Calculated properties

1. bare C54-TiSi₂(001) surface relative to amorphous SiO₂ (OH density 4.1 nm⁻²), initial uptake of tricarbonyl(trimethylenemethane)ruthenium after the inhibitor butanethiol (100 Pa; a full layer wherever it stays), precursor partial pressure 10 Pa: transition-state theory on optB88-vdW//r2SCAN+rVV10 (no better than guessing on published processes) (remark: r2SCAN+rVV10 missed its lab check on sticking probabilities; first steps on ideal surfaces, not a film's selectivity; one patch of a glass that a learned potential made; the limits are for a further step that takes 1 s or no time; the reference surface relaxed to a lower form; the slab has a lower form; this approach missed its lab check on selectivity; uptake on TiSi2(001) is rough) lower bound on log₁₀(r_TiSi₂(001)/r_SiO₂) at 250 °C -29.9, lower bound on log₁₀(r_TiSi₂(001)/r_SiO₂) at 350 °C -25.1, upper limit of the base-10 logarithm of the uptake rate on TiSi₂(001) relative to SiO₂ at 250 °C -27.6, upper limit of the base-10 logarithm of the uptake rate on TiSi₂(001) relative to SiO₂ at 350 °C -21.2